{"formula": "BiCu3S3", "sg": "P2_12_12_1", "xc": "B3LYP", "top Γ-point phonon frequency ν_max with the long-range dipole-dipole (LO-TO) correction [cm⁻¹]": 328}
{"formula": "beta-Nb3Br8", "xc": "r2SCAN+D4", "remark": "with PBEsol+U's ε∞", "top Γ-point phonon frequency ν_max with the long-range dipole-dipole (LO-TO) correction [cm⁻¹]": 306}